formula & space group & system & method & remark & core-level F 1s binding-energy shift (relative to F on O's site at charge +1) [eV] & initial-state part of the F 1s shift (relative to F on O's site at charge +1) [eV] & final-state (screening) part of the F 1s shift (relative to F on O's site at charge +1) [eV] \\
\hline
monoclinic HfO2 & P21/c & F on O's site next to La on Hf's site, charge -2, on the O site with 3 Hf at 2.04 to 2.14 Å, atom: F with 3 Hf at 2.07 to 2.74 Å, 2 O at 2.29 to 2.44 Å and 1 La at 2.42 Å, part of the defect & r2SCAN ΔSCF & such values missed their lab check, which had only other elements & -1.68 & -1.27 & -0.41 \\